Simulation summary

With r²SCAN+D3(BJ)-ATM, we obtain for C at the N position (site 5 of 7) in rhombohedral InGa2Al4N7 (R3m) (1 out of 21) a substitution energy of 3.70 eV.
Calculations on C at the N position in trigonal La9In3N2 (P-3m1) (1 out of 4) with SevenNet-0 (machine-learned potential) yield a substitution energy of 2.65 eV.
Calculations on vanadium at the La position in rhombohedral perovskite LAO (1 out of 8) with TM (remark: doubtful: it includes the strain energy of another functional's geometry) yield a substitution energy of 5.54 eV.
With r²SCAN+rVV10, we obtain for Pb at the Sn position in trigonal Hf2SnS3Se3 (P3m1) (1 out of 4) a substitution energy of 1.28 eV.
Calculations on Na at the Sn position in A15 Mo3Sn (1 out of 8) with DFT-r2SCAN yield a substitution energy of 3.13 eV.
Calculations on C at the N position (next to 3 In, 1 Sc and 2 Y) in monoclinic YScInN3 (P2/m) (1 out of 12) with DFT-r2SCAN yield a substitution energy of 3.61 eV.
With DFT-r2SCAN, we obtain for Au at the Zn position (5-fold site) in orthorhombic Ba2MgZn3Ga4 (C222) (1 out of 9) a substitution energy of -0.65 eV.
Calculations on Mn substituting for Cd (next to 3 S and 3 Se) in PbCd4S3Se2 (C2/m) (1 in 12) with PET-OMat-S (machine-learned potential) yield a substitution energy of 0.20 eV.